Computed values

| compound | symmetry | system | theory | remark | result |
|---|---|---|---|---|---|
| InGa₂Al₃As₆ | P3m1 | - | HISS | - | average volume per atom 23.4 Å³ per atom |
| W2Co6AlCu3 | I4mm | - | HSE12s | doubtful: the cell isn't fully relaxed | DOS within ~0.4 eV of EF 0.316 states/eV per atom; spin polarization near EF -7.54 %; maximum atom-resolved spin moment 2.058 Bohr magnetons |
| Bi2S2BrI | Pmm2 | on the lattice of Lu2S2BrI | rVV10 | without LO-TO splitting | highest Γ-point phonon frequency 286 cm^-1 |
| VNbWC₃ | I4mm | - | PBEsol+DMFT | - | theoretical energy gap 0.00 eV |
| LaFI₂ | P6₃/mmc | - | rVV10 | - | bulk modulus B 29 GPa |
| Cs₂CdTe₂ | Ibam | constrained to the Fr₂CdTe₂ lattice | HSE06 | - | theoretical energy gap 2.63 eV |
| PbSi₃CGe₃ | Amm2 | biaxial ε∥ = +2.25%, (010) plane | TPSS | - | DOS within ~0.2 eV of EF 0.270 states/eV per atom |
| LaSrMgIn | F4̄3m | - | optB86b-vdW | doubtful: it includes the strain energy of another functional's geometry | formation energy -0.30 eV atom⁻¹ |
| WC-type ZrTe | - | under biaxial strain of +2.4% in the (101̄0) plane, other dimensions fixed | HSE06 | - | lowest zone-center optical phonon frequency (negative if imaginary) 180.8 cm^-1 |
| InGa₄AsP₄ | R3m | - | HSE06 | - | me* 0.14 m_0 |
| Pb₃CdSTe₃ | R3m | - | PET-OMAD-S (machine-learned potential) | - | formation energy -0.38 eV atom⁻¹ |
| GaAl₂In₂BAs₆ | Cm | - | HSE06 | - | theoretical energy gap 0.85 eV |